Computed values

Crystal; Symmetry; System; Functional; Remark; Result
TaW3S5Te3; Pm; sulfur-site bromine (Br_S) (site 2 of 5), 1 in 10; r2SCAN+rVV10; -; "a 5.751 angstrom; unit-cell edge length b 3.337 angstrom; lattice parameter c 13.52 angstrom; ⟨d⟩ from the doped site to its 3 NNs 2.631 angstrom; change in average atomic volume 1.768 %"
Co2Pt3; I4/mmm; (110) surface, 7.6 Å film; HSE06; -; calculated bandgap energy 0.00 eV
(11-20) TiTaW surface; P3m1; 4.5 Å film; HSE06; -; calculated bandgap energy 0.00 eV
Mg2TiIn3S8; R-3m; neutral sulfur vacancy defect (Vac_S) (next to 3 In and 1 Mg), 28-atom cell, from the pure elements; PET-OMat-S+D3(BJ) (machine-learned potential); -; formation enthalpy 2.72 eV
CaInCl3; Cmcm; neutral Cl vacancy (site 2 of 2), 30-atom cell, from the pure elements; MACE-MPA-0 (machine-learned potential); doubtful: it includes the strain energy of another functional's geometry; formation enthalpy 3.27 eV
Rb2IrO2F4; C2/m; -; SevenNet-0 (machine-learned potential); without LO-TO splitting; highest-frequency Γ mode without LO–TO splitting 947 cm^-1
La2IrRhAu; Pm; -; BLYP; doubtful: it includes the strain energy of another functional's geometry; alloy formation enthalpy from the Cmmm parent compounds La2Rh2Au and La2Ir2Au -0.873 meV per atom
(010) YPtAg surface; Cmcm; 4.8 Å film; rev-vdW-DF2; -; work function φ 2.91 eV
(001) LiScSi2O6 pyroxene surface; C2/c; 5.0 Å film; HISS; -; calculated direct gap E_g,dir 5.686 eV
La3Bi7; -; (010)-cut slab, about 13 Å thick, with Sn for the outermost Bi; rev-vdW-DF2; -; work function φ 3.45 eV
chalcopyrite ZnGeAs2; -; zinc-site tungsten (W_Zn), 1 in 8; MACE-MPA-0 (machine-learned potential); -; substitutional energy 2.73 eV
(100) Y2Pt2In surface; P4/mbm; 7.7 Å film; HSE06; doubtful: it includes the strain energy of another functional's geometry; surface energy σ 1.45 J/m²
MgLa3Al2; P-3m1; -; PBEsol; without LO-TO splitting; highest-frequency Γ mode without LO–TO splitting 226 cm^-1
Ta2Ru5Al3; P-1; neutral Al-on-Ru antisite (site 2 of 3), 30-atom cell; PBEsol; -; average DOS within approximately ±0.4 eV of the Fermi level 0.322 states/eV per atom
(11-20) La6Co2Pd surface; P-31m; 3.5 Å film; r2SCAN; doubtful; average DOS within approximately ±0.2 eV of the Fermi level 1.202 states/eV per atom
PdNi3B2; Fmm2; neutral antisite palladium on the nickel sublattice (Pd_Ni) (site 2 of 2), 36-atom cell; PBEsol; -; average DOS within approximately ±0.4 eV of the Fermi level 0.575 states/eV per atom
(10-10) Zr2CuZn6 surface; P-3m1; 9.3 Å film; HSE06; -; calculated bandgap energy 0.00 eV
(100) WTi3C4 surface; I4/mmm; 6.4 Å film; HSE12s; -; calculated bandgap energy 0.00 eV
(110) Fe3Co2Pt4Ni surface; Pmm2; 8.6 Å film; r2SCAN; -; work function φ 4.94 eV
(100) Ca2CdAsSb surface; Cmc21; 6.6 Å film; HSE06; -; calculated direct gap E_g,dir 0.755 eV
AgInGeO4; I-4; -; SevenNet-l3i5 (machine-learned potential); without LO-TO splitting; highest-frequency Γ mode without LO–TO splitting 727 cm^-1
Ti5Ru4Rh; P4/mmm; -; PBEsol; -; "elastic constant C33 413.3 GPa; elastic constant C44 89.05 GPa; Poisson's ratio (Voigt–Reuss–Hill average) 0.303; longitudinal wave velocity of the polycrystalline aggregate 6.500 km s⁻¹; shear sound speed (polycrystalline) 3.455 km s⁻¹; elastic Debye temperature θ_D 475.0 K"
RbBi2; Fd-3m; K substituting for Rb, 12.5% K; r2SCAN; -; "a 9.590 angstrom; ⟨d⟩ from the doped site to its 16 NNs 4.009 angstrom; change in average atomic volume -0.436 %"
PbCl2-type CaF2; -; neutral nitrogen interstitial (N_i), 48-atom cell, Ca-rich; r2SCAN; -; formation enthalpy 6.67 eV
RbCu2VS4; Ama2; sulfur-site tellurium (Te_S) (next to 2 Cu and 1 V), 1 in 16; HSE06; -; "a 7.598 angstrom; unit-cell edge length b 18.69 angstrom; lattice parameter c 5.479 angstrom; ⟨d⟩ from the doped site to its 3 NNs 2.551 angstrom; change in average atomic volume 2.123 %"
Ni12P5; P-1; neutral nickel vacancy defect (Vac_Ni) (12-fold site), 34-atom cell, P-rich; HSE06; doubtful: it includes the strain energy of another functional's geometry; formation enthalpy 0.11 eV
NbV3S8; Imm2; -; rVV10; -; "average DOS within approximately ±0.4 eV of the Fermi level 0.489 states/eV per atom; spin polarization near the Fermi level -31.77 %; maximum site-projected spin moment 0.923 μ_B; alloy formation enthalpy from the P63/mmc parent compounds NbS2 and VS2 10.60 meV per atom"
Ta2Se; P4/nmm; tantalum-site antimony (Sb_Ta) (13-fold site), 12.5% Sb; vdW-DF-cx; doubtful: the average over energy may be far from the value at the Fermi level itself, and can even change the other way; average DOS within approximately ±0.4 eV of the Fermi level 0.514 states/eV per atom
Ga2SeS; Imm2; sheet, 2 layers; vdW-DF2; -; VBM depth below vacuum 5.88 eV
In4Al2As5Sb; P3m1; neutral antisite indium on the arsenic sublattice (In_As) (site 1 of 5), 36-atom cell; SCAN; doubtful: the moment doesn't fit the electron count, so bands are partly filled on this k-mesh; calculated energy gap between occupied and unoccupied states 0.000 eV
In4N2PAs; P3m1; phosphorus-site silicon (Si_P), 1 in 4; r2SCAN; -; substitutional energy 1.71 eV
ScInGaN3; Cm; -; HSE06; -; "calculated widest band gap in the vicinity of the Fermi level 2.485 eV; calculated energy gap between occupied and unoccupied states 2.485 eV"